CsInS₂ (R3̄m, No. 166)
functional: DFT-r2SCAN
cell volume per atom: 27.1 Å^3/atom

Hf2N2Se (P-3m1)
functional: RPA@r2SCAN
formation energy from the elements: -1.76 eV/atom

SrCu2SiAs (I4mm)
functional: DFT-PBEsol
lowest zone-center optical phonon frequency (negative if imaginary): 68.37 cm-1
e-ph resistivity at room temperature (I ∥ ab): 15.17 micro-ohm cm
c-axis electron-phonon resistivity at room temperature: 18.44 micro-ohm cm
e-ph coupling constant: 0.261
electron mean free path at room temperature: 12.24 nm

Y₃In₂Al (P4/mmm, No. 123)
functional: DFT-HSE06
remark: without LO-TO splitting
ω_max(Γ): 237 cm-1

Mg₅HgO₆ (P3̄m1, No. 164)
functional: DFT-r2SCAN
mass density: 5.728 g/cm³
⟨dNN⟩: 2.134 Å
lattice parameter along the a axis: 3.028 Å
lattice parameter c: 15.26 Å
average nearest-neighbor distance at the 6-coordinate Hg site: 2.418 Å

Na₂MgCl₄ (Cmmm, No. 65)
functional: BEEF-vdW
cell volume per atom: 24.7 Å^3/atom

BaCu₄P₂ (Cmmm, No. 65)
functional: DFT-HSE06
formation energy from the elements: -0.48 eV/atom

CaRuIrSi2 (I-4m2)
functional: DFT-HSE06
cell volume per atom: 16.7 Å^3/atom

InGaPAs (R3m)
functional: DFT-HSE06
cell volume per atom: 24.3 Å^3/atom

ScAl₄As₅ (I4̄, No. 82)
functional: MACE-MPA-0 (machine-learned potential)
lowest zone-center optical phonon frequency (negative if imaginary): 81.78 cm-1

Nb₂OsNiSn₂ (I4̄2d, No. 122)
functional: DFT-HSE06
theoretical minimum direct band gap: 0.935 eV

RbIrS2 (R3m)
functional: evGW0@PBEsol
theoretical Eg: 2.02 eV

SnSi2Ge3 (I-4m2), -1% uniaxial strain along [001]
functional: r2SCAN-L
theoretical minimum direct band gap: 0.399 eV

Si₄GeSn₃ (Pmm2, No. 25)
functional: DFT-r2SCAN
formation energy from the elements: 0.14 eV/atom

SnPtS₂Se₂ (P3̄m1, No. 164), under biaxial strain of +2% in the (0001) plane
functional: HSE06+D3(BJ)
cell volume per atom: 21.1 Å^3/atom

ZnSc2SnN4 (I-4)
functional: MACE-MPA-0+D3(BJ) (machine-learned potential)
cell volume per atom: 13.9 Å^3/atom

Mo₄W₅ (P3̄m1, No. 164), under +3% shear between [11̄00] and [0001]
functional: DFT-r2SCAN
⟨dNN⟩: 2.725 Å
shortest Mo–neighbor distance in the first coordination shell: 2.724 Å
longest Mo–X distance (X = first-shell neighbor): 2.766 Å

Lu₃Si₂N₃O₄ (I4̄m2, No. 119)
functional: DFT-r2SCAN
mass density: 9.398 g/cm³
⟨dNN⟩: 1.975 Å
lattice parameter along the a axis: 3.519 Å
lattice parameter c: 19.60 Å
mean first-shell distance at the Lu site: 2.493 Å

La₂Rh₃Pt (R3̄m, No. 166)
functional: DFT-PBEsol
elastic constant C33: 259.2 GPa
elastic constant C44: 50.29 GPa
direction-averaged Drude plasma frequency: 3.523 eV
unscreened plasma energy in the basal plane: 3.518 eV
ħω_p,c: 3.533 eV
(ρλ)_avg over directions: 15.42 10⁻¹⁶ Ω m²

Nb₃WC₂N₂ (Pmm2, No. 25)
functional: DFT-r2SCAN
N(E) within ~0.2 eV of EF: 0.424 states/eV per atom

BaSrBiF (P4/nmm, No. 129)
functional: DFT (LDA)
theoretical Eg: 0.66 eV

RbK2TlCl4 (P2/m)
functional: WC
remark: doubtful
direction-averaged hole mass mh (harmonic mean): 1.720 m_0

CoPdNi₂ (R3m, No. 160)
functional: DFT-r2SCAN
N(E) within ~0.2 eV of EF: 1.028 states/eV per atom
⟨vF⟩: 3.327 10⁵ m/s
spin polarization P close to the Fermi level: -69.43 %
largest on-site spin moment: 2.062 μ_B

CoFe₂Cu₂ (P2/m, No. 10)
functional: DFT-r2SCAN
cell volume per atom: 11.6 Å^3/atom